First-principles data

Task: estimate the HSE result for Li2Cd3SiAs4 in P-42m, no. 111.
Answer: calculated electronic band gap 0.92 eV